First-principles data

DD-RSH-CAM gives Nb on In's site in bixbyite In2O3 [Ia-3] (on the 24d site with 6 O neighbours at a mean 2.19 Å) (remark: a further charge may be stable) a most positive stable charge of 2 e and a lower end of the stable charge-state range of 0.00 e.

transition-state theory on optB88-vdW//r2SCAN+rVV10 predicts that bis(ethylcyclopentadienyl)ruthenium adsorbed on a full inhibitor layer of ethanethiol (bound by EtSH → C2H5S* + ½ H2; 6.3 per nm²) on Ru(0001) (clean surface) (surface cell area 1.57 nm²) (remark: not checked against measurements; with estimated vibrations) has an Arrhenius desorption activation energy of the intact molecule at 250 °C of 0.75 eV, a log10 of the rate constant for non-dissociative desorption in s⁻¹ at 150 °C of 9.2, a log10 of the rate constant for non-dissociative desorption in s⁻¹ at 250 °C of 11.0 and a log10 of the rate constant for non-dissociative desorption in s⁻¹ at 350 °C of 12.1.

transition-state theory on HSE06-D3(BJ)//r2SCAN+rVV10 gives bis(acetylacetonato)dicarbonylruthenium adsorbed on a full inhibitor layer of bis(dimethylamino)dimethylsilane (bound by SiMe2(NMe2)2 + H* → SiC4H12N* + C2H7N; 2.1 per nm²), less one molecule per cell, on a-SiO2 (4.1 OH/nm²) (surface cell area 1.45 nm²) (remark: not checked against measurements; one patch of a glass that a learned potential made; the reference layer relaxed to a lower form; the slab has a lower form; with estimated vibrations) an Arrhenius desorption activation energy of the intact molecule at 250 °C of 1.07 eV, a log10 of the rate constant for non-dissociative desorption in s⁻¹ at 150 °C of 5.9, a log10 of the rate constant for non-dissociative desorption in s⁻¹ at 250 °C of 8.4 and a log10 of the rate constant for non-dissociative desorption in s⁻¹ at 350 °C of 10.0.

r2SCAN+rVV10//rev-vdW-DF2 predicts that Ti(C2H5)CpCl2 adsorbed on Al-terminated γ-TiAl(110) (remark: the same calculation in rev-vdW-DF2 missed its lab check; the slab's lower magnetic state isn't used) has a ΔE_form (ref. Ti(s), CH4(g), HCl(g), H2(g)) of 3.11 eV.

PBEsol on HSE06 geometries predicts that an O vacancy with added N (charge 0; spin moment 1 μB; 0.6 Å into the amorphous InGaZnO4 from the interface; nearest its centre are N at 0.0 Å, Al at 1.8 Å and Ga at 2.0 Å) in a stack of a-Al2O3-coated a-InGaZnO4 (remark: atoms' shifts narrowly missed their lab check; one small model of the interface) has a mean initial-state O 1s core-level shift (CLS) in binding energy due to the defect for 2 atoms at 2.9 Å from its centre (lower in value of 2 inequivalent sets there) of -0.12 eV, an initial-state O 1s BE shift due to the defect for the atom with the higher of 2 distinct values 2.9 Å from its center of -0.06 eV, an initial-state Al 2p binding energy shift due to the defect, for a single atom 3.0 Å from the defect centre of 0.11 eV, an initial-state O 1s binding energy shift due to the defect, for a single atom 3.0 Å from the defect centre of -0.25 eV, an initial-state Al 2p binding energy shift due to the defect, for a single atom 3.1 Å from the defect centre of 0.08 eV and an initial-state O 1s binding energy shift due to the defect, for a single atom 3.1 Å from the defect centre of -0.01 eV.

r2SCAN+rVV10 predicts that monoclinic (P21/c) HfO2 with Ba on 3.12% of the cation sites and Nb on 6.25% of the cation sites (stress-free, one quasi-random Hf29Nb2BaO64 cell) (remark: not checked against measurements) has an average ion-clamped dielectric constant ε∞ of 4.72.

r2SCAN with HSE06 band edges gives Ru on Al's site in alpha-Al2O3 [R-3c] (remark: less sure for a partly filled d or f shell; a charge may not be stable; an unsure finite-size correction; the host's gap may be too narrow) a (-1/-5) level relative to the valence band maximum of 7.84 eV and a (-1/-5) level's depth below the conduction band minimum of 0.27 eV.

r2SCAN+rVV10 gives the ligand transfer F* + SiCl4 → Cl* + SiFCl3, which hands Cl to a top Hf atom (originally bonded to 5 F and 3 O; already with 2 Cl in place of as many F; already 2.8 Å from its original site) on fluorine-terminated m-HfO2(-111) with a F surface density of 18.3 nm⁻² (1.31 nm² supercell) (remark: not checked against measurements; the starting surface has a lower form; the surface is metastable, as it has a lower form) a ΔE_ads before reaction (negative if bound) of -0.61 eV, an energy change from the separated reactants to the products as adsorbed, desorption not included of -0.98 eV and a reaction energy ΔE = E(separated products) − E(separated reactants), lowest-energy surface structure found of -0.36 eV.

r2SCAN-D4//ωB97X-D3(BJ) gives the gas-phase dissociative electron attachment e⁻ + nacnac → CH3NC(CH3)CHC(CH3)NCH2 + H⁻ (parent molecule: the neutral radical of the N,N'-dimethyl-2,4-pentanediiminato ligand) (remark: not checked against measurements) a 0 K thermochemical limit for the reaction of 1.63 eV.

LC-ωPBE-D3(BJ)/SMD//B3LYP-D4 predicts that the aqueous reaction Si(OH)3-NH2 + F⁻ + NH4⁺ (Si–N cleavage, silicon nitride cluster model) (explicit solvation by 3 extra waters, 1 molar etchant in preassociated form, associative channel) (remark: this method missed its lab check; the change with temperature is unreliable; ωB97M-V's Si-N barriers are far below those from measured etch rates) has a log10 of the per-bond transition state theory rate in s⁻¹ at 80 °C with 1 M preformed etchant complex of 4.6.

RPBE on rescaled rev-vdW-DF2 geometries predicts that one arsenic atom incorporated at the ruthenium lattice site 2.2 Å below the ruthenium/silicon-terminated (110) surface of RuSi with the CsCl-type structure (remark: the same calculation in rev-vdW-DF2 missed its lab check on pure metals; metastable, as a structure with a displaced host atom lies lower) has a reaction energy of As-for-Ru substitution by AsH3 gas, with 3/2 H2(g) and solid Ru as by-products of 3.26 eV and an energy of the impurity at this site relative to the same kind of site 4.2 Å deep (negative means more stable here) of -0.68 eV.

HSE06 on r2SCAN+rVV10 geometries predicts that wurtzite GaN co-doped with Zn (8.33% of cation sites) and Nb (4.17% of cation sites) (zero stress, one Ga42Zn4Nb2N48 SQS supercell, coherent switching path through the planar layered-hexagonal structure) has a calculated band gap (at the transition state) of 2.6 eV.

ωB97M-V/SMD//B3LYP-D4 predicts that the first transition state in the aqueous cleavage of the Si-O bond of Si(OH)-O at a corner of the prism Si6O9, on the edge between its two triangles, whose other corners bear H (a cluster model of SiO2) by F⁻ (3 further explicit waters, etchant at 1 mol/L, associative path; at this point: Si-F forms) has a Wiberg bond order between the central Si and the leaving O of 0.68, an intrinsic atomic orbital (IAO) charge on the Si center of 1.91 e, an IAO charge q(O) of the leaving atom of -1.00 e and a WBI of the forming Si–F bond of 0.17.

PBEsol gives AuCu3-type LaSn3 (remark: the lattice has imaginary phonons at 295 K in one or more functionals) a lattice parameter a of 4.7338 angstrom. As measured, it has a = 4.782 Å (ordered Cu3Au type).

ωB97M-V//ωB97X-D3(BJ) predicts that dissociative electron attachment to gas-phase SiOI2 yielding O⁻ and SiI2 (remark: not checked against measurements) has a 0 K thermochemical limit for the reaction of 3.94 eV.

LAK ΔSCF on r2SCAN geometries predicts that the nearest metal to an H on metal at an O vacancy holding two H (charge 0) in amorphous InGaO_x (In/Ga = 1/1) (remark: not checked against measurements; a learned potential made the glass; some sites include a lasting rearrangement of the glass) has an average Ga 2p chemical shift at 6 gallium sites from the mean gallium binding energy in the defect-free film of -0.11 eV, a minimum Ga 2p core-level binding-energy shift over 6 Ga sites (relative to the Ga mean in the defect-free film) of -0.41 eV, a XPS binding-energy shift of Ga 2p from the gallium average in the defect-free film (highest value among 6 sites where the probed atom is Ga) of 0.12 eV and an intersite spread in the chemical shift of the Ga 2p photoelectron binding energy (1σ, restricted to the 6 sites where that atom is Ga) of 0.21 eV.

r²SCAN gives an O atom (bonded to 3 In and 1 Zn; 3.06 Å from the defect) at interstitial H (charge +1; as a hydroxyl; nearest metals Ga at 2.4 Å, In at 2.6 Å, In at 2.7 Å, In at 2.9 Å and In at 3.0 Å) in amorphous In-Ga-Zn oxide (In:Ga:Zn = 1:2:1) (remark: not checked against measurements; a learned potential made the glass; without the cell's charged background, about 0.2 eV higher per unit of positive charge; with the core hole its sign may differ) an O 1s XPS binding energy shift (initial-state approximation) referenced to the mean of all O sites in the defect-free film of -0.31 eV and an O 1s binding energy shift in the initial-state approximation, relative to the same atom without the defect of 0.03 eV.

B2GP-PLYP-D3(BJ)//ωB97X-D3(BJ) gives the gas-phase electron–TaH2 collision process yielding the TaH⁺ fragment ion, a neutral H atom and 2 free electrons (remark: not checked against measurements; a ground state's spin is unsure) a 0 K thermochemical limit for the reaction of 9.92 eV.

LAK gives interstitial B in a stack of amorphous HfO2 between TiN(001) electrodes with 5.2 more O per nm² (2.4 Å from the electrode's outer plane at interface 1, 8.6×10¹³ per cm²) (remark: one site in one model; includes a wider rearrangement of the stack; another form of the defect shifts it differently; only its sign was checked against measurements) a shift in electron barrier height (positive if the EWF increases) of -0.04 eV.

HSE06 on r2SCAN geometries gives a Ga atom (neighbours O at 1.84, 1.84, 1.84 and 1.88 Å; nearest metal In at 2.94 Å; 4.23 Å from the defect) at an O vacancy holding one H (charge 0; as H on metal; the missing O was bonded to 2 In and 1 Ga; nearest metals Ga at 1.8 Å, In at 2.2 Å, In at 2.4 Å, Ga at 3.3 Å and Zn at 3.3 Å) in underdense amorphous InGaZnO4 of density 4.75 g/cm³ (remark: a learned potential made the glass; it may ionize in a larger cell; this form is never the stable one in HSE06) a spin-up minus spin-down s-electron count in the atomic PAW sphere of 0.012 electrons, an atomic p spin population (PAW sphere) of 0.010 electrons and a d contribution to the atomic spin moment inside the PAW sphere of 0.001 electrons.

PBEsol on HSE06 geometries gives the mean line of the regular Hf atoms inside the amorphous HfO2 in a stack of a-HfO2-coated a-InGa3Zn2O8 (remark: one small model of the interface; the frozen core made Hf's shifts 21% too large in test molecules) a spread (standard deviation) of initial-state 4f core-level shifts among hafnium atoms of 0.17 eV.

r2SCAN+rVV10 predicts that a vacuum-separated Hf0.5Zr0.5O2 (010) slab containing 6 cation layers and constructed from the monoclinic structure (space group P21/c) (hafnium planes alternating with zirconium planes, each surface carrying 1 NH in place of 1 O per 27 Å² cell) (remark: not checked against measurements) has a ⟨d_bond⟩ in cation layer 1 from the surface (both faces averaged) of 2.107 angstrom, a ⟨d_bond⟩ in cation layer 2 from the surface (both faces averaged) of 2.139 angstrom and a ⟨d_bond⟩ in cation layer 3 from the surface (both faces averaged) of 2.128 angstrom.

B2GP-PLYP-D3(BJ)//ωB97X-D3(BJ) predicts that the gas-phase dissociative electron attachment e⁻ + Mo(NMe2)2 → Mo(NMe2)⁻ + NMe2 (remark: not checked against measurements; spin-contaminated) has a 0 K thermochemical limit for the reaction of 2.81 eV.

ωB97M-V//ωB97X-D3(BJ) predicts that the gas-phase DEA channel Rh(CO)2(NO) + e⁻ → Rh(CO)2⁻ + NO (remark: not checked against measurements) has a 0 K thermochemical limit for the reaction of -0.23 eV.